Computed values

Task: estimate the DFT (r2SCAN) result for an O atom (bonded to 3 In and 1 Zn; 3.03 Å from the defect) at an O vacancy holding one H (charge -1; as H on metal; the missing O was bonded to 2 In and 2 Ga; nearest metals In at 2.0 Å, In at 2.3 Å, Ga at 2.3 Å, Ga at 2.3 Å and In at 2.9 Å) in amorphous oxide with a metal composition of In:Ga:Zn = 3:2:1 (remark: such values missed their lab check; a learned potential made the glass; it may ionize in a larger cell; metals trap two of the electrons, and in HSE06 such forms are almost never as stable as charge +1).
Answer: ¹⁷O QCC (C_Q) -1.93 MHz and EFG tensor asymmetry 0.46

Q: What does ωB97M-V/SMD//B3LYP-D4 with no outer waters give for the aqueous species CoF(H$_2$O)$_5$⁺ (octahedrally coordinated, quartet spin state)?
A: The Co partial atomic charge (IAO) is 1.44 e, the net charge on the F ligand from IAO population analysis is -0.84 e, the average intrinsic atomic orbital (IAO) charge per coordinated water molecule is 0.08 e, the maximum hydrogen IAO charge is 0.433 e and the N$_α$ − N$_β$ on Co is 2.80.

Task: estimate the r2SCAN+rVV10//rev-vdW-DF2 result for the reaction SiN(C(CH3)(NCH3))(CH3)* → Me-amd* + Si* on Co/Si-terminated CoSi(100) (Me-amd: N,N'-dimethylacetamidinate) (remark: not checked against measurements; the slab's lower magnetic state isn't used).
Answer: reaction energy with each species adsorbed separately -0.56 eV

Task: estimate the transition-state theory on rev-vdW-DF2//r2SCAN+rVV10 result for the reaction GeH4(g) → GeH3* + H* (dissociative adsorption) at the two atoms of one dimer (bare Si and bare Si) on clean Si(001)-2×1, calculated in a cell of four dimers (1.18 nm² cell) (remark: r2SCAN+rVV10 missed its lab check on barriers).
Answer: log10[k(800 °C)/s⁻¹], starting from the adsorbed state 10.6 and log10[k(1000 °C)/s⁻¹], starting from the adsorbed state 10.9

Task: estimate the transition-state theory on HSE06-D3(BJ)//r2SCAN+rVV10 result for the reaction O-H* + WF6 → O-WF5* + HF on amorphous SiO2 with 4.1 OH per nm² (1.45 nm² cell, gas at 10 Pa) (remark: r2SCAN+rVV10 missed its lab check on sticking probabilities; one patch of a glass that a learned potential made; the slab has a lower form).
Answer: Arrhenius activation energy of the reaction from the adsorbed state at 250 °C 0.63 eV, log10(k/s⁻¹) from the adsorbed state at 250 °C 4.5, log10 k$_r$ (reverse reaction, k$_r$ in s⁻¹) at 250 °C 11.9 and lg of the reactive collision probability at the surface at 250 °C -6.2

Task: estimate the HSE06 on r2SCAN+rVV10 geometries result for 4-layer MoSe$_2$ with AbA BcB AbA BaB stacking (site order: bottom to top, uppercase = anion) (remark: not checked against measurements).
Answer: valence-band maximum (VBM) at Γ vs. vacuum above the slab -5.424 eV, fraction of the VBM state localized on layer 1 from the bottom 12 %, fraction of the VBM state localized on layer 2 from the bottom 47 %, fraction of the VBM state localized on layer 3 from the bottom 35 %, fraction of the VBM state localized on layer 4 from the bottom 6 % and energy of the conduction band bottom at 0.56 of the Γ-to-K line with the top-side vacuum level set to zero -3.884 eV

Task: estimate the DFT (r2SCAN) result for an In atom (bonded to 5 O; to 6 O without the defect; 3.60 Å from the defect) at an O vacancy holding one H (charge -1; as H on metal; the missing O was bonded to 1 In, 1 Ga and 2 Zn; nearest metals Zn at 1.9 Å, Ga at 1.9 Å, Zn at 2.4 Å, In at 3.2 Å and Ga at 3.4 Å) in amorphous oxide with a metal composition of In:Ga:Zn = 3:1:2 (remark: not checked against measurements; a learned potential made the glass; it may ionize in a larger cell; metals trap two of the electrons, and in HSE06 such forms are almost never as stable as charge +1; without the cell's charged background, about 0.2 eV higher per unit of positive charge; with the core hole its sign may differ).
Answer: In 1s binding energy shift without final-state effects, relative to the In average in the defect-free film -0.19 eV and ΔE$_B$(In 1s, initial state) with respect to the same site in the defect-free cell -0.19 eV

Task: estimate the ωB97M-V//ωB97X-D3(BJ) result for the pre-reaction complex of the gas-phase insertion NbBr$_5$ + SiF$_2$ → Nb(SiBrF$_2$)Br$_4$ (spin multiplicity 1) (remark: not checked against measurements).
Answer: H − H(separated reactants) at 298 K -35.4 kJ/mol

Q: What does r2SCAN + spin-orbit coupling + Boltzmann transport with a constant mean free path give for ScRu$_3$C in Pm-3m, No. 221 (relaxed using the r2SCAN functional) (remark: the same calculation in r2SCAN missed its lab check)?
A: The 295 K Hall concentration (unsigned, from the mean Hall coefficient) is 3.02 ×10²² cm⁻³ and the Hall mobility per nm of mean free path at 295 K is 1.58 cm²/Vs.

Q: What does DFT (r2SCAN) give for a silicon–aluminum defect pair (SiN–AlSi) in β-Si$_3$N$_4$ in P6$_3$/m, No. 176 (charge state +4, Cs symmetry)?
A: The d$_{min}$(Al–N) at the defect is 1.818 Å and the total spin magnetic moment is 0 μ_B.

Task: estimate the CCSD(T)//ωB97X-D3(BJ) result for SiH$_3$⁻ formation via As atom loss upon electron attachment to gas-phase As(SiH$_3$) (remark: not checked against measurements).
Answer: minimum energy thermochemically required for the reaction at 0 K 0.93 eV

Q: What does harmonic transition-state theory on optB88-vdW//rev-vdW-DF2 give for the reaction Ni(CH3CH(CH3)NCHCHNC(CH3)CH3)(iPr-dad)* → Ni(iPr-dad)* + CH3CH(CH3)NCHCHNC(CH3)CH3* on Al/Ni-terminated NiAl(110) (iPr-dad: 1,4-diisopropyl-1,4-diazabutadiene) (remark: the same calculation in rev-vdW-DF2 missed its lab check on barriers; the barrier may be far too high, as the path may not begin at the reactant's lowest pose)?
A: The log10 k$_f$(200 °C) in s⁻¹ is 3.1, the log10 k$_f$(300 °C) in s⁻¹ is 4.7, the log10 k$_f$(400 °C) in s⁻¹ is 5.9 and the log10 of the site-normalized backward rate constant in s⁻¹ at unit coverages, 300 °C is 0.4.

Q: What does r2SCAN-D4//ωB97X-D3(BJ) give for dissociative electron capture by gaseous HfF$_3$Cl to give HfF$_3$⁻ and atomic chlorine (remark: not checked against measurements)?
A: The minimum energy thermochemically required for the reaction at 0 K is 4.29 eV.

Q: What does ωB97X-D3(BJ) give for gaseous TiOI (name: iodooxotitanium)?
A: The d(Ti–O) is 1.603 Å, the d(Ti–I) is 2.642 Å and the bond angle ∠(I–Ti–O) is 139 degrees.

Task: estimate the r2SCAN+rVV10 result for CF$_3$ adsorbed on the clean, buckled-dimer Ge(100)-p(2×2) surface (coverage 0.78 × 10¹⁴ cm⁻², molecular state).
Answer: surface distortion energy 0.60 eV, deformation energy of the adsorbate 0.19 eV, interaction energy of the deformed adsorbate and surface -3.14 eV, ΔE$_c$,nl on adsorption (nonlocal dispersion term) -0.16 eV, ΔZPE_ads 0.03 eV and highest harmonic ν̃ of the adsorbate 1115 1/cm

Task: estimate the r2SCAN+rVV10 result for m-ZrO$_2$ (space group P21/c) with substitutional Al at 12.5% and Si at 6.25% of cation sites plus charge-compensating vacancies at 3.12% of O sites (0 GPa, Zr$_{26}$Al$_4$Si$_2$O$_{62}$ quasirandom supercell, single configuration) (remark: not checked against measurements).
Answer: mean electronic dielectric constant 4.53

Q: What does DFT (r2SCAN) give for V_O–N complex near the a-SiO$_2$/a-InGaZnO$_4$ interface (6.4 angstroms inside the InGaZnO$_4$ (amorphous) from interface 1) (remark: one site in one model; shallow levels aren't counted; includes a wider rearrangement of the stack)?
A: The stable charge state at the VBM of amorphous InGaZnO$_4$ is 4 e and the most stable charge state when E$_F$ lies at the CBM of a-InGaZnO$_4$ is -1 e.

Task: estimate the DD-r2SCAN result for silicon-site calcium (CaSi) in 4H-SiC (Si(k) site, total magnetization 1 μ_B (q = -1) and 0 μ_B (q = -2)).
Answer: (2-/-) double acceptor level above the valence band 1.74 eV and (2-/-) double acceptor level below the conduction band 1.76 eV

Task: estimate the optB88-vdW//rev-vdW-DF2 result for incoming C atom adsorbed on Rh(111) with 3.0 I per nm² already on the surface (1.01 nm² surface supercell) (remark: the same calculation in rev-vdW-DF2 missed its lab check on clean surfaces).
Answer: ΔE$_{form}$ (ref. CH$_4$(g) and H$_2$(g)) 1.55 eV and ΔE$_{ads}$ relative to the clean surface (positive = weaker adsorption) 0.09 eV

Task: estimate the ωB97M-V/SMD//B3LYP-D4 result for the first transition state in the aqueous cleavage of the Ge-Ge bond of Ge(OH)3-GeH3 (a cluster model of germanium) by water (3 further explicit waters, in pure water, associative path; at this point: Ge-O forms and 2 H transfers).
Answer: Wiberg bond index (WBI) for the Ge-Ge bond to the departing group 0.88, intrinsic atomic orbital partial charge on the central germanium atom 1.35 e, IAO charge on the leaving Ge 0.21 e and Wiberg bond index of the forming Ge–O bond 0.48

Q: What does DFT (PBEsol) give for interstitial magnesium (Mg$_{\mathrm{i}}$) diffusion in monoclinic ZrO$_2$ (path: the lowest for long-range travel, charge +2) (remark: not checked against measurements)?
A: The E$_m$ is 2.50 eV.

Task: estimate the harmonic transition-state theory on optB88-vdW//rev-vdW-DF2 result for the reaction CH4* → CH3* + H* on Al-terminated θ-CuAl2(001) precovered with 4.1 CH3 per nm² (1.46 nm² surface supercell) (remark: the same calculation in rev-vdW-DF2 missed its lab check on clean surfaces' barriers; the surface itself rearranges).
Answer: log10 k$_f$(200 °C) in s⁻¹ -4.8, log10 k$_f$(300 °C) in s⁻¹ -2.2, log10 k$_f$(400 °C) in s⁻¹ -0.3, log10 of the site-normalized backward rate constant in s⁻¹ at unit coverages, 300 °C 1.1 and log10 of the reactive sticking probability at 300 °C, assuming no blocking by the layer -12.4

Task: estimate the harmonic transition-state theory on optB88-vdW//rev-vdW-DF2 result for the reaction Ir(EtCp)(cod)* → Ir(cyclo[CH2CH2CHCHCH2CHCHCH])(EtCp)* + H* on Al/Ir-terminated IrAl(110) (cod: 1,5-cyclooctadiene) (remark: the same calculation in rev-vdW-DF2 missed its lab check on barriers).
Answer: log10 k$_f$(200 °C) in s⁻¹ 7.4, log10 k$_f$(300 °C) in s⁻¹ 8.4, log10 k$_f$(400 °C) in s⁻¹ 9.1, log10 of the site-normalized backward rate constant in s⁻¹ at unit coverages, 300 °C -1.7 and log10 of the reactive sticking coefficient at 300 °C -0.2

Q: What does r2SCAN+rVV10 give for the band of the Ga-O stretch of OH bonded to Ga (one mode per cell) at the reacting site after the step H2O(g) → OH* + H* (at two bonded surface atoms (bare Ga and bare N)) on clean GaN(10-10) (1.3 nm² supercell) (remark: the product may have lower forms)?
A: The bond length averaged over the stretching bonds is 1.805 Å and the longitudinal interatomic force constant (Cartesian IFC) of the bond is 18.7 eV/Å².